| formula | symmetry | case | theory | remark | computed bandgap energy [eV] | experiment |
|---|---|---|---|---|---|---|
| trigonal Na3ClI2 | P-3m1, No. 164 | (11-20) surface plane, d_slab = 4.4 Å | DFT-HSE06 | - | 4.63 | - |
| WCrSi4 | C2/m | (100) surface, 7.7 Å film | DFT-r2SCAN | doubtful | 0.00 | - |
| anatase-type ZrO2 | - | - | HSE06@PBE | - | 5.89 | ZrO2 (phase not stated): band gap = 5.8 eV |
| cubic ZnS | - | - | DFT-r2SCAN | - | 2.79 | band gap = 3.6 eV (sphalerite, at Γ) |
| CsRbCl2 | P4/mmm | - | DFT-r2SCAN | - | 5.34 | - |
| trigonal TiSSe | P3m1, No. 156 | - | vdW-DF | - | 0.00 | - |
| tetragonal NbRu2Al | P4/mmm, No. 123 | (110) surface plane, d_slab = 11.0 Å | DFT-PBE | - | 0.00 | - |
| TaAs | - | (100) thin film, approximately 9 Å thick | HSEsol | - | 0.00 | - |